At the DFT-r2SCAN level, Y6AlS5 [C2/m] shows an average Bader charge of Y of 1.69 e, an average Bader charge of Al of -1.93 e and an average Bader charge of S of -1.64 e. At the r2SCAN+rVV10 level, K2GeTe5 [I4/mcm] shows an average Bader charge of K of 0.79 e, an average Bader charge of Ge of 0.44 e and an average Bader charge of Te of -0.41 e. According to r2SCAN+U, Sr2NiF8 [C2/m] has an average Bader charge of Sr of 1.74 e, an average Bader charge of Ni of 1.92 e and an average Bader charge of F of -0.68 e. At the r2SCAN+rVV10 level, Ag4SiTe5 [I4] shows an average Bader charge of Ag of 0.19 e, an average Bader charge of Si of 0.65 e and an average Bader charge of Te of -0.28 e.